DFT results

DFT-PBE gives Hf5NbC6 [C2/m] an average DOS within approximately ±0.4 eV of the Fermi level of 0.188 states/eV per atom, a VRH shear modulus G of 193.5 GPa, a VRH-averaged elastic modulus E of 462.0 GPa, a ν_VRH of 0.194, a polycrystalline P-wave velocity of 6.542 km/s and a shear sound speed (polycrystalline) of 4.031 km/s.
DFT-PBE predicts that a neutral P-on-Ga antisite defect (PGa) (site 2 of 3) in Ga3BP3Sb [P3m1, no. 156] (32-atom host supercell) has an average DOS within approximately ±0.4 eV of the Fermi level of 0.221 states/eV per atom.
DFT (r2SCAN) predicts that a neutral Si monovacancy (VSi) (next to 1 Co and 3 Ni) in CoNi4Si10 [Immm, no. 71] (30-atom host supercell) has an average DOS within approximately ±0.4 eV of the Fermi level of 0.217 states/eV per atom.
r2SCAN+D3(BJ) gives TiPtSe2Te2 [Pm, no. 6] an average DOS within approximately ±0.4 eV of the Fermi level of 0.256 states/eV per atom.
DFT (LDA) gives a Si substitutional on Al (SiAl) in AgAl [P-6m2, no. 187] (5.56% Si doping, -0.8% biaxial strain in the (0001) plane) an average DOS within approximately ±0.4 eV of the Fermi level of 0.259 states/eV per atom.
DFT-PBE predicts that Hf substituting for Zr in ZrTiSi2 [Pmn21] (25% Hf) has an average DOS within approximately ±0.4 eV of the Fermi level of 0.378 states/eV per atom.
vdW-DF-cx predicts that a P substitutional on Se (PSe) in TaWS2Se2 [P-6m2, no. 187] (1 out of 8) (remark: doubtful: the cells may differ in a second way, such as a distortion that only some of them made, so their differences needn't come from the stated change) has an average DOS within approximately ±0.4 eV of the Fermi level of 0.450 states/eV per atom.
PBE+D3(BJ) gives ZrSnS2Se2 [Pm] (remark: doubtful) an average DOS within approximately ±0.4 eV of the Fermi level of 0.179 states/eV per atom.
DFT-PBEsol predicts that a Zn substitutional on Si (Zn_Si) (site 3 of 4) in TiVSi4 [P21/m, no. 11] (doped with 12.5% zinc) has an average DOS within approximately ±0.4 eV of the Fermi level of 0.365 states/eV per atom.
DFT-PBEsol predicts that the neutral N self-interstitial (N_i) in Al4N3P [Amm2, no. 38] (32-atom host supercell) has an average DOS within approximately ±0.4 eV of the Fermi level of 0.070 states/eV per atom.
DFT-PBEsol predicts that a Zn substitutional on Ni (ZnNi) (site 5 of 8) in Ni8GeSi3 [Pm, no. 6] (1 out of 16) has an average DOS within approximately ±0.4 eV of the Fermi level of 0.427 states/eV per atom.
DFT-PBE predicts that Ag5Pb2O6 [P-31m, no. 162] has an average DOS within approximately ±0.4 eV of the Fermi level of 0.104 states/eV per atom.
DFT (r2SCAN) predicts that a neutral monovacancy (VIn) in In [R-3m, no. 166] (27-atom host supercell) (remark: doubtful) has an average DOS within approximately ±0.4 eV of the Fermi level of 0.458 states/eV per atom.
WC gives a neutral N interstitial defect (N_i) in fcc Au (27-atom host supercell) (remark: doubtful) an average DOS within approximately ±0.4 eV of the Fermi level of 0.400 states/eV per atom.
rev-vdW-DF2 predicts that a neutral Se monovacancy (VSe) in TaMoS2Se2 [P-6m2, no. 187] (24-atom host supercell) has an average DOS within approximately ±0.4 eV of the Fermi level of 0.437 states/eV per atom.
rVV10 predicts that WZr3S2Se6 [P3m1, no. 156] has an average DOS within approximately ±0.4 eV of the Fermi level of 0.246 states/eV per atom.
DFT-PBEsol gives Co substituting for Mo in Mo [Im-3m] (1 in 32) an average DOS within approximately ±0.4 eV of the Fermi level of 0.714 states/eV per atom, a spin polarization around the Fermi energy of -1.98 %, a M_tot per cell of 2.106 μ_B and a maximum local spin moment of 1.571 μ_B.
DFT (LDA) gives a Sr substitutional on La (SrLa) in LaPd2Sb2 [P4/nmm, no. 129] (1 out of 6) an average DOS within approximately ±0.4 eV of the Fermi level of 0.399 states/eV per atom.
DFT-PBE gives NaAlSi [Cmme] (under -1% of biaxial strain in the (110) plane) an average DOS within approximately ±0.4 eV of the Fermi level of 0.145 states/eV per atom.
DFT-PBEsol gives a neutral Nb monovacancy (VNb) in TaNbC2 [R-3m, no. 166] (28-atom host supercell) an average DOS within approximately ±0.4 eV of the Fermi level of 0.281 states/eV per atom.
SCAN predicts that a neutral Al-on-Co antisite defect (AlCo) in Ru2CoNiAl4 [R-3m, no. 166] (32-atom host supercell) has an average DOS within approximately ±0.4 eV of the Fermi level of 0.288 states/eV per atom.
DFT-PBE predicts that NbNiAl2 [I-4m2, no. 119] has an average DOS within approximately ±0.4 eV of the Fermi level of 0.827 states/eV per atom.
DFT (r2SCAN) predicts that a Zn substitutional on Pd (ZnPd) in La3Pd3As4 [I-43d, no. 220] (doped with 8.33% zinc) has an average DOS within approximately ±0.4 eV of the Fermi level of 0.684 states/eV per atom.
PBE+D3(BJ) predicts that the neutral Sn self-interstitial (Sn_i) in SnPtSe4 [P-3m1, no. 164] (24-atom host supercell) has an average DOS within approximately ±0.4 eV of the Fermi level of 0.343 states/eV per atom.